| formula | system | functional | remark | ΔE<sub>seg</sub> referenced to the film's central layers (negative if exothermic) [eV per La] |
|---|---|---|---|---|
| free-standing (101) slab of tetragonal (P42/nmc) HfO<sub>2</sub> with 6 cation layers | indexed on a 3.6 × 3.6 × 5.2 Å cell, with 2 H2O taken up on each face, doped with 1 La for Hf and 1 interstitial H per 45 Å² cell, dopants in the second cation layer at the face with the lower vacuum level before doping | one-shot HSE06 on r2SCAN+rVV10 orbitals and geometries | the same calculation in r2SCAN+rVV10 missed its lab check; the doped film is only metastable | -0.323 |